HSE run on monoclinic zirconium oxide, Cu-for-Zr substitution (Cu_Zr), charge +1, spin 1, about C1 symmetry, nucleus: Zr with 7 O at 2.04 to 2.36 Å, 2.36 Å from the atom with the most spin (remark: hardly checked against measurements for such a metal; a lower, rearranged state exists; the isotropic part is numerically unsure by about 3 MHz; the isotropic part lacks core polarization) finished: smallest-magnitude principal value of the ⁹¹Zr hyperfine tensor = 8.85 MHz, intermediate-magnitude principal value of the ⁹¹Zr hyperfine tensor = 9.59 MHz, zirconium-91 principal hyperfine coupling (largest in magnitude) = 10.0 MHz
HSE run on HfZrO4 in Pc, vacancy of O, polar orthorhombic phase, Hf and Zr in alternate (001) planes, charge -1, spin 1/2, on the O site with 2 Hf and 2 Zr at a mean 2.19 Å, about C1 symmetry, nucleus: Zr with 6 O at 2.10 to 2.42 Å, with the most spin (remark: hardly checked against measurements for such a metal; much of the isotropic part may be the PAW potential's error; the isotropic part is numerically unsure by about 3 MHz; the orbital term is left out, and may be large; the isotropic part lacks core polarization) finished: smallest-magnitude principal value of the ⁹¹Zr hyperfine tensor = 22.5 MHz, intermediate-magnitude principal value of the ⁹¹Zr hyperfine tensor = 35.5 MHz, zirconium-91 principal hyperfine coupling (largest in magnitude) = 51.3 MHz